With PBEsol ΔSCF on r2SCAN+rVV10 geometries, we obtain for a surface Hf atom (bonded to 6 O, and to I of the adsorbate; 1.6 Å below the adsorbate-free surface's top heavy atom; one of 3 alike) beside intact adsorbed TiI4 on HfO2(-111) (monoclinic, hydroxylated, 2.3 terminal OH nm⁻² + 2.3 bridging OH nm⁻²) (coverage 0.76 per nm²) (remark: its lab check passed, but had no case like this; a bond of the surface opens; less sure for a transition metal in a compound) a core-level Hf 4f7/2 binding-energy shift (relative to the substrate's own line) of 0.12 eV.